SiI2CH2CHCH2 adsorbed on the NiSi (010) facet terminated by nickel and silicon (b axis shortest, c axis longest) / rev-vdW-DF2 / nearest-neighbour C_ads–Si_surf distance 1.94 angstrom / minimum Si(ads)-Si(surf) bond distance 2.32 angstrom / nearest-neighbour I_ads–Ni_surf distance 2.67 angstrom / longest C–C bond in the adsorbed species 1.54 angstrom / internal C-Si bond length of the adsorbate 1.89 angstrom / longest silicon-iodine bond length in the adsorbate 2.56 angstrom